Calculated properties

r2SCAN ΔSCF on r2SCAN+rVV10 geometries predicts that a P atom (in a molecule with no bond to the surface; bonded to 3 O and C) of intact adsorbed BuPO3H2 on hydroxylated α-Al2O3(0001), with 15.3 bridging OH per nm² (coverage 0.73 per nm²) (remark: not checked against measurements) has a core-level P 2p3/2 binding-energy shift (relative to P bonded to 3 O and C in gaseous BuPO3H2) of -1.70 eV, an initial-state part of the P 2p3/2 shift (relative to P bonded to 3 O and C in gaseous BuPO3H2) of -0.68 eV and a final-state (screening) part of the P 2p3/2 shift (relative to P bonded to 3 O and C in gaseous BuPO3H2) of -1.02 eV.

r2SCAN gives an O atom (bonded to 4 In; 3.91 Å from the defect) at interstitial H (charge -1; as H on metal; nearest metals In at 1.9 Å, In at 2.0 Å, Zn at 2.3 Å, Zn at 2.8 Å and In at 3.2 Å) in non-crystalline In–Ga–Zn oxide with [In]:[Ga]:[Zn] = 3:1:2 (remark: not checked against measurements; a learned potential made the glass; usually not the lowest form at this charge; without the cell's charged background, about 0.2 eV higher per unit of positive charge; with the core hole its sign may differ) an O 1s binding energy shift without final-state effects, relative to the O average in the defect-free film of -0.19 eV and an O 1s BE shift (initial state only, same atom, defective minus pristine) of -0.12 eV.

DD-PBE0 on HSE06 geometries predicts that P on Si's site next to interstitial F in 4H-SiC in P63mc (4H polytype, charge +1, spin 1/2, on the quasi-cubic site of Si, about C1 symmetry, nucleus: Si with 4 C at 1.87 to 1.89 Å, 4.39 Å from the atom with the most spin) (remark: this charge is never the stable one; the isotropic part lacks core polarization) has an isotropic ²⁹Si hyperfine parameter A_iso of -15.9 MHz and an A_dip(²⁹Si) (A∥ = A_iso + 2A_dip) of -2.85 MHz.

TASK gives a missing In atom near the Al2O3/InP(001) interface, In-terminated on the InP side (0.2 Å into the InP from interface 1, the upper cation-terminated (001) face of InP against Al2O3, at a site bonded to 3 O + 2 P) (remark: one site in one model; includes a wider rearrangement of the stack; not converged with the cell's size; a charge may be bound only by the small cell; the same calculation in HSE06 missed its lab check) a spacing of the (q/q−1) and (q+1/q) charge transition levels, U_eff = ε(q/q−1) − ε(q+1/q), at q = -1 of -1.23 eV and a spacing of the (q/q−1) and (q+1/q) charge transition levels, U_eff = ε(q/q−1) − ε(q+1/q), at q = -2 of 1.52 eV.

r2SCAN ΔSCF on r2SCAN+rVV10 geometries predicts that a C atom (bonded to 3 H and N; one of 10 alike) of intact adsorbed Ta(NMe2)5 on a-HfO2 (6.7 OH/nm²) (coverage 0.84 per nm²) (remark: not checked against measurements; one small patch, and a learned potential made the glass; a bond of the surface opens) has a C 1s BE shift, ref. C bonded to 3 H and N in gaseous Ta(NMe2)5 of -0.67 eV, an initial-state part of the C 1s shift (relative to C bonded to 3 H and N in gaseous Ta(NMe2)5) of 0.33 eV and a final-state (screening) part of the C 1s shift (relative to C bonded to 3 H and N in gaseous Ta(NMe2)5) of -1.00 eV.

HSE06 on r2SCAN geometries (VASP) gives B substituting for C at an intrinsic stacking fault (ISF) on (111) in C (carbon) in Fd-3m (charge 0, with its carrier, as in a heavily doped crystal, relative to its site in the bulk) (remark: not checked against measurements; the cell has little or no gap) a site energy at 0.3 Å from the fault center (hexagonal stacking) of -0.207 eV and a site energy at 1.8 Å from the fault center (hexagonal stacking) of -0.145 eV.

binary-encounter-Bethe (BEB) theory on G0W0 levels//ωB97X-D3(BJ) predicts that gaseous ZrCp(NMe2) (name: (cyclopentadienyl)(dimethylamido)zirconium) (remark: not checked against measurements) has a 8 eV total electron ionisation (EI) cross-section of 1.27 Å², a 10 eV total electron ionisation (EI) cross-section of 2.97 Å², a 12 eV total electron ionisation (EI) cross-section of 4.87 Å², a 15 eV total electron ionisation (EI) cross-section of 8.06 Å², a 20 eV total electron ionisation (EI) cross-section of 13.8 Å² and a 30 eV total electron ionisation (EI) cross-section of 21.5 Å².

rev-vdW-DF2 predicts that Al(CH3)2Cl2 adsorbed on Al-terminated D023-ZrAl3(110) (remark: this method missed its lab check) has a ΔEf [Al(s), CH4(g), HCl(g), H2(g) reference] of -2.75 eV.

r2SCAN gives a complex of a Zn-on-Ga antisite and Mg substituting for Zn (Zn_Ga–Mg_Zn) in InGaZnO4 (IGZO) in P2/m (with its cations ordered, net spin 1 μB at charge 0 and 0 μB at charge -1) (remark: from an extrapolated curve; such barriers missed their lab check, and real ones can be far lower) a ΔEb for e⁻ capture (Marcus), initial charge state 0 of 0.92 eV, a classical hole capture barrier at charge -1 from the configuration coordinate diagram of 0.02 eV and a Marcus hole-capture barrier, q = -1 of 0.03 eV.

r2SCAN predicts that an O atom (bonded to 3 Ga; 3.26 Å from the defect) at interstitial H (charge -1; as a hydroxyl; nearest metals Ga at 2.4 Å, Ga at 2.5 Å, Ga at 2.6 Å, Ga at 2.6 Å and Ga at 2.9 Å) in amorphous Ga2O3 (remark: not checked against measurements; a learned potential made the glass; metals trap two of the electrons; includes a lasting rearrangement of the glass; without the cell's charged background, about 0.2 eV higher per unit of positive charge; with the core hole its sign may differ) has an O 1s binding energy shift without final-state effects, relative to the O average in the defect-free film of -0.20 eV and an O 1s BE shift (initial state only, same atom, defective minus pristine) of -0.65 eV.

ωB97M-V//r2SCAN+rVV10 predicts that the reaction Ca* + 2 F* + 2 HCOOH(g) → Ca vacancy + Ca(HCOO)2(g) + 2 HF(g) at a top Ca atom (originally bonded to 7 F) on (111)-oriented CaF2 surface (1.52 nm² cell) (remark: r2SCAN+rVV10 missed its lab check on which materials etch) has an overall energy of reaction per atom etched of 5.76 eV.

r2SCAN+rVV10 predicts that polar orthorhombic (Pca21) Hf0.25Zr0.75O2 with Ga on 6.25% of the cation sites and compensating vacancies on 1.56% of the O sites (stress-free, one quasi-random Zr23Hf7Ga2O63 cell, uniform polarization reversal with oxygen crossing the cation planes, through Pbcm) has a mean anion shift relative to the cation sublattice of 0.759 Å and an effective charge per anion over the polarisation reversal path of -2.01 e.

r2SCAN predicts that a complex of an interstitial H atom and Ca substituting for Ga (H_i–Ca_Ga) in GaN (gallium nitride) (in its lowest form at each charge) (remark: not checked against measurements) has a relaxation volume ΔV_rel of the 0 charge state of 13.1 Å³, a slope of the defect formation energy versus biaxial strain in the (001) plane (tensile positive) for charge state 0 of -275 meV/%, a dE_f/dε for uniaxial stress ∥ [100] (ε > 0 in tension, q = 0, min. over orientations) of -99 meV/% and a strain sensitivity of the defect formation energy under [100] uniaxial tensile stress, signed maximum over orientations (q = 0) of -90 meV/%.

rev-vdW-DF2 predicts that SiH2I* on Co/Si-terminated CoSi(100) bearing 1.3 pre-adsorbed N,N′-diisopropylacetamidinate (iPr-amd) ligands per nm² (1.56 nm² cell, iPr-amd: N,N'-diisopropylacetamidinate) has a net charge of the adsorbed species by Bader analysis of -0.11 e, an adsorbate-induced work function change of 0.10 eV and a maximum harmonic vibrational wavenumber of the adsorbate of 2087 1/cm.

r2SCAN+rVV10 gives a loss peak (mostly the O-H stretch of weakly hydrogen-bonded OH bonded to Si; the higher in wavenumber of 2 such) in the infrared difference spectrum (after less before, reacting groups only, field normal to the surface, 20 cm-1 line width) of the step O-H* + Si(nPr)Cl3 → O-SiCl3* + C3H8 on α-cristobalite SiO2(101) slab bearing 4.9 single silanols (≡Si-OH) per square nanometer of surface (1.6 nm² cell) (remark: such values missed their lab check in r2SCAN+rVV10; the product may have lower forms) a harmonic frequency ω of 3777 1/cm.

r2SCAN+rVV10 gives the etch step (*N)(*O)2Si(NH2) + HCl(g) → (*N)(*O)SiCl(NH2) + *OH (HCl breaking the Si-O back bond) on amorphous Si2N2O with 1.7 NH2, 3.4 OH and 3.4 NH per nm² (at the Si that starts bonded to O at 1.63, O at 1.64, N at 1.71 and N at 1.72 Å, whose 1.63 Å bond breaks, 1.18 nm² cell) (remark: this method missed its lab check on barriers; a higher saddle may lie on the way; its edge-sharing tetrahedra may be unusually reactive; one patch of a glass that a learned potential made; one site of one small amorphous model; the saddle covers only a later part of the step; the surface is metastable, as it has a lower form) a saddle-point energy relative to the separated-reactant asymptote of 0.41 eV.

HSE06 gives Be substituting for Y (Be_Y) in rhombohedral yttrium oxyfluoride (remark: the host's gap may be too narrow; not checked against measurements) a transition level ε(+1/-1) measured from the VBM of 1.61 eV and a transition level ε(+1/-1) measured down from the CBM of 5.03 eV.

rev-vdW-DF2 predicts that an ordered monolayer of the thiol C4H10S (R-SH → RS* + ½ H2, R = butyl) on uncoated TiC(100) substrate (4.29 molecules per nm², 2 per cell) (remark: this kind of calculation missed its lab check; such tilts were far too large) has a mean polar angle of the tail axes w.r.t. the surface normal of 27.5 degrees.

HSE06 gives an O vacancy close to the o-HfO2(100)/a-Al2O3 heterointerface (0.1 Å into the orthorhombic HfO2 from interface 2, at a site bonded to 1 Al + 2 Hf) (remark: one site in one model; this method missed its lab check) a (+2/0) charge transition level above the VBM of orthorhombic HfO2 of 4.26 eV, an EC − ε(+2/0) for orthorhombic HfO2 of 1.77 eV, a (+2/0) charge transition level above the VBM of amorphous Al2O3 of 3.76 eV and an Ec − E(+2/0), amorphous Al2O3 of 1.67 eV.

r2SCAN gives an O atom (of a hydroxyl; neighbours Zn at 2.08 Å (which has 5 O), In at 2.10 Å (5 O), Zn at 2.22 Å (4 O); H at 1.016 Å; 1.02 Å from the defect) at interstitial H (charge -1; as a hydroxyl; nearest metals Zn at 2.2 Å, In at 2.4 Å, Zn at 2.4 Å, Zn at 2.7 Å and Zn at 3.0 Å) in non-crystalline In–Ga–Zn oxide with [In]:[Ga]:[Zn] = 1:1:2 (remark: such values missed their lab check; a learned potential made the glass; it may ionize in a larger cell; metals trap two of the electrons, and in HSE06 such forms are almost never as stable as charge +1) a NQCC C_Q for ¹⁷O of 5.20 MHz and a ηQ of 0.55.

r2SCAN ΔSCF gives a Ga atom (neighbours O at 1.89, 1.90, 1.96 and 2.02 Å; H at 1.69 Å; nearest metal In at 3.09 Å; 1.69 Å from the defect) at interstitial H (charge -1; as H on metal; nearest metals Ga at 1.7 Å, In at 1.9 Å, Ga at 3.1 Å, Ga at 3.2 Å and In at 3.2 Å) in non-crystalline In-Ga oxide of metal composition In:Ga = 1:2 (remark: not checked against measurements; a learned potential made the glass; usually not the lowest form at this charge; includes a lasting rearrangement of the glass; without the cell's charged background, about 0.2 eV higher per unit of positive charge) a Ga 2p core-level shift (CLS) from the mean Ga binding energy in the pristine film of 0.12 eV.

RPBE//rev-vdW-DF2 predicts that SiHSiH* → 2 SiH* on Rh(100) (remark: not checked against measurements; an adsorbate has partly split) has an energy of reaction with all species adsorbed separately of -0.03 eV.

TASK predicts that interstitial F near the interface of amorphous HfO2 on amorphous InGaZn4O7 (1.9 Å into the amorphous HfO2 from interface 1, bonded to 3 Hf at charge +1, bonded to 4 Hf at charge -1) (remark: one site in one model; shallow levels aren't counted; includes a wider rearrangement of the stack; the defect moves or rebonds away from this site) has a thermodynamically stable charge state with EF at the valence band maximum of amorphous InGaZn4O7 of 1 e and a defect charge state with the Fermi level at the conduction band edge of amorphous InGaZn4O7 of -1 e.

HSE06 ΔSCF on r2SCAN+rVV10 geometries predicts that an N atom (in C6H18N3Ti; bonded to 2 C and Ti, and to In of the surface; one of 2 alike) of the adsorbed product of the step O-H* + Ti(NMe2)4 → O-Ti(NMe2)3* + HNMe2 on OH-terminated bixbyite In2O3(111) with a bridging OH density of 3.4 nm⁻² (coverage 0.56 per nm²) (remark: its lab check passed, but had no case like this; the product may have lower forms) has a N 1s BE (vs. E_vac of the adsorbate-free surface, one-point calibration to experiment) of 402.42 eV.

B2GP-PLYP-D3(BJ)//ωB97X-D3(BJ) gives the gas-phase dissociative electron attachment e⁻ + TiCl3(hmds) → TiCl3 + hmds⁻ (hmds: bis(trimethylsilyl)amido) (remark: not checked against measurements) a thermochemical threshold Eth(0 K) of 1.55 eV.

HSE06 ΔSCF on r2SCAN geometries predicts that an O atom (neighbours Ga at 1.86 Å (which has 4 O), Zn at 1.92 Å (4 O), Zn at 2.05 Å (5 O); 2.64 Å from the defect) at an O vacancy with one H 2.7 Å away (charge -1; as H on metal; the missing O was bonded to 1 In, 1 Ga and 1 Zn; the metals nearest to the vacant site are Zn at 1.8 Å, In at 1.8 Å, In at 2.8 Å, In at 2.9 Å and Ga at 3.1 Å) in non-crystalline In–Ga–Zn oxide with [In]:[Ga]:[Zn] = 4:2:3 (remark: not checked against measurements; a learned potential made the glass; metals trap two of the electrons, and in HSE06 such forms are almost never as stable as charge +1; without the cell's charged background, about 0.2 eV higher per unit of positive charge) has an O 1s core-level shift (CLS) from the mean O binding energy in the pristine film of -0.40 eV.

r2SCAN predicts that an O vacancy with added 2 H near the interface of monoclinic HfO2(001) on amorphous SiO2 (2.0 Å into the amorphous SiO2 from interface 1) (remark: one site in one model; the passivant doesn't stay bonded at the defect; the same calculation in HSE06 missed its lab check) has an E(+4/+2) − Ev, m-HfO2 of 1.65 eV.

transition-state theory on r2SCAN+rVV10 with PBEsol's prefactor gives a zirconium adatom on titanium (0001) (remark: this method missed its lab check on barriers; only a scale, as the barrier is under 3 kT) a k_hop per path along the easiest direction (T = 400 °C) of 6.6e+10 s⁻¹.

HSE06 gives an O self-interstitial (O_i) in HfZrO4 (HZO) in Pc (net spin 0 μB at charge +2 and 1 μB at charge +1, in a metastable form at charge +2) (remark: one charge is never the lowest (negative U)) an offset ΔQ of the potential energy curve minima for charge states +2 and +1 of 5.47 amu^½ Å and a maximum displacement of any atom between the q = +2 and q = +1 geometries of 0.67 Å.

RPBE on rescaled r2SCAN geometries predicts that the Al-Cl complex (substitutional Al and off-center substitutional Cl on two Ru sites) in Ru (ruthenium) in P63/mmc (96-site supercell) (remark: the same calculation in r2SCAN missed its lab check on indium's pairs in Cu and Ag; may include binding to the vacancy beside Cl; the interaction reaches far, so further shells and periodic images may matter) has a maximum binding energy among the configurations examined (attraction positive) of 0.226 eV.

ωB97X-D3(BJ) gives the transition state of the gas-phase addition MoO2Cl2 + HCOOH → MoO(HCOO)(OH)Cl2 (singlet path) a d(H–O) of the breaking bond of 1.84 Å, a H–O Mayer BO (bond being broken) of 0.07, an incipient Mo–O bond distance of 2.00 Å, a Mayer bond order of the forming Mo-O bond of 0.73, an incipient H–O bond distance of 0.99 Å and a Mayer bond order of the forming H-O bond of 0.87.

rev-vdW-DF2 predicts that Cu(111) with O at the transition state for inward diffusion (the most weakly bound atom of an adsorbed layer of 9.9 O atoms/nm² (5 per cell), with the others left on the surface, between its most stable site up to 2.15 Å deep and that 2.15 to 4.3 Å deep) (remark: the layer reconstructs the surface, and other reconstructions may be lower; a whole plane shifted sideways, so it may depend on the slab's size; the saddle leads to a state with a displaced host atom) has a Bader charge of the oxygen atom of -1.01 e.